Simulation summary

Task: estimate the optB88-vdW result for Y<sub>3</sub>Mn<sub>2</sub>Ge<sub>7</sub> [Cmmm].
Answer: electronic density of states near the Fermi level (within about 0.4 eV) 0.589 states/eV per atom

Q: What does HSE06 give for Y<sub>8</sub>GeAs<sub>4</sub>S<sub>3</sub> [R-3m]?
A: The electronic density of states near the Fermi level (within about 0.4 eV) is 0.197 states/eV per atom.

Q: What does r2SCAN give for Vac<sub>Sr</sub><sup>0</sup> in Sr<sub>3</sub>RuO<sub>6</sub> [R-3] (40-atom simulation cell, with respect to the elemental phases)?
A: The defect formation enthalpy ΔH<sub>f</sub> is 7.52 eV.

Task: estimate the r2SCAN+rVV10 result for H<sub>i</sub><sup>0</sup> in RuCu<sub>4</sub>Al<sub>5</sub> [Cm] (30-atom simulation cell, with respect to the elemental phases).
Answer: defect formation enthalpy ΔH<sub>f</sub> 0.05 eV

Task: estimate the r2SCAN result for Ag<sub>Ti</sub> in MoSi2-type Ti<sub>2</sub>Pd [I4/mmm] (1/18 substitution).
Answer: ΔE<sub>sub</sub> 1.33 eV

Task: estimate the PBEsol result for Al substituting for Fe (site 6 of 6) in Fe11Co [P-6m2] (2.27% Al) (remark: doubtful).
Answer: electronic density of states near the Fermi level (within about 0.4 eV) 1.201 states/eV per atom, spin polarization P close to the Fermi level 2.51 %, M<sub>tot</sub> per cell 8.171 μB and largest atomic spin magnetic moment 1.415 μB

Q: What does TASK give for stannite Cu<sub>2</sub>HgGeS<sub>4</sub> [I-42m]?
A: The calculated largest spacing between adjacent energy levels near the Fermi level is 0.690 eV and the calculated HOMO-LUMO gap is 0.690 eV.
Experimentally, Cu2HgGeS4 (high-temperature orthorhombic, Pmn21) has a band gap of 1.6 eV.

Q: What does r2SCAN give for Au<sub>Cu</sub> (next to 4 Ag and 8 Al) in AgCu<sub>3</sub>Al<sub>12</sub> [Fmmm] (1/6 substitution)?
A: The electronic density of states near the Fermi level (within about 0.4 eV) is 0.278 states/eV per atom.

Task: estimate the mBEEF result for CsNa<sub>2</sub>H<sub>3</sub> [Immm].
Answer: calculated minimum direct band gap 4.203 eV

Q: What does r2SCAN give for Cu<sub>Ag</sub> in Ca<sub>4</sub>AuAg<sub>2</sub> [R-3m] (1/8 substitution)?
A: The electronic density of states near the Fermi level (within about 0.4 eV) is 0.655 states/eV per atom.

Task: estimate the r2SCAN result for SrRhGe<sub>2</sub>Si [I4mm].
Answer: unit-cell parameter a 4.421 Å and unit-cell edge length c 9.945 Å

Task: estimate the PBEsol result for the Ba<sub>5</sub>SnS<sub>6</sub> (010) surface [C2/m] (slab thickness = 13.3 Å).
Answer: conduction band minimum below the vacuum level 1.42 eV